Calculated properties

1. NiCu2Al (F-43m): GGA-PBEsol DOS within ~0.2 eV of E_F 0.395 states/eV per atom, mean magnitude of the group velocity on the Fermi surface 8.196 10⁵ m/s, polycrystalline shear modulus in the Voigt-Reuss-Hill approximation 41.18 GPa, Hill Young's modulus E_H 114.3 GPa, elastic constant C11 172.6 GPa, elastic constant C12 167.6 GPa